Simulation summary

Compound & Method & Remark & Lowest hopping diffusion barrier [eV] \\
\hline
isolated Na adatom on F-passivated Si(111) with one F per top-layer Si atom & r²SCAN+rVV10 & this method missed its lab check on barriers; may depend on the cell and k-mesh; an idealized termination & 0.199 \\
Ga monomer on Ru(10$\bar{1}$0) & GGA-PBEsol & the same calculation in r2SCAN+rVV10 missed its lab check on barriers & 0.358 \\
isolated Ta adatom on Al(111) under 3% biaxial compressive strain & RPBE & not checked against measurements; the adatom is metastable, as it's lower once it enters or rearranges the surface & 0.577 \\
single Ni adatom on 4H-SiC(0001) with one H bonded to each top Si atom & HSE06//r²SCAN+rVV10 & the same calculation in r2SCAN+rVV10 missed its lab check on barriers & 0.417 \\